| formula | space group | system | functional | remark | result | experimental value |
|---|---|---|---|---|---|---|
| LuNbTe2 | P-3m1, #164 | - | PBE | - | formation energy from the elements -0.59 eV atom⁻¹ | - |
| MoSb2 | Pnnm, #58 | - | PBEsol | - | volume per atom 23.0 A^3/atom | - |
| HfN2Zr | P-6m2, #187 | - | LAK | doubtful | mean Fermi speed 4.628 10⁵ m/s | - |
| CHf6N5 | P-3m1, #164 | - | PET-OMat-S (machine-learned potential) | - | volume per atom 11.8 A^3/atom | - |
| FePd9 | P-6m2, #187 | - | PET-OMat-S (machine-learned potential) | - | volume per atom 15.1 A^3/atom | - |
| Al2LuO6Y | P-3m1, #164 | +3.6% uniaxial strain along [0001], other dimensions held | r2SCAN | - | average nearest-neighbour interatomic distance 1.962 Å; shortest bond length from Al to its first coordination sphere 1.859 Å; maximum first-shell bond length around aluminum 1.971 Å | - |
| Ga5AsSb4 | I-4 | - | HSE06@PBE | - | theoretical min. direct gap 0.751 eV | GaAs0.2Sb0.8 (alloy, F-43m): band gap = 0.68 eV (polycrystal, 300 K, optical) |
| GeSb2SeTe3 | - | atomically thin sheet, -0.5% biaxial strain in its plane | HSE06@PBE | - | theoretical min. direct gap 0.786 eV | - |